First-principles data

Crystal & Method & Result \\
\hline
Pbcn V2C(111) on Fm-3m MgO(100) & r2SCAN+rVV10 & minimum interfacial distance 1.94 Å; interfacial dipole energy 1.82 eV \\
Ir(111) deposited on SiO$_{2}$(001) (α-cristobalite type) & r2SCAN+rVV10 & metal–substrate distance 1.89 Å \\